First-principles data

| formula | case | method | remark | isotropic hyperfine parameter a for ⁴⁷Ti [MHz] | A_dip(⁴⁷Ti) (A∥ = A_iso + 2A_dip) [MHz] |
|---|---|---|---|---|---|
| rutile (TiO2) | substitutional Tc impurity at the Ti site, charge 0, spin 3/2, about D2h symmetry, nucleus: Ti with 6 O at 1.93 to 2.00 Å, 3.57 Å from the atom with the most spin, mean of 4 alike | r2SCAN on HSE06 geometries | hardly checked against measurements for such a metal; in a test radical the isotropic part was over 25% off the all-electron value | -0.39 | -0.19 |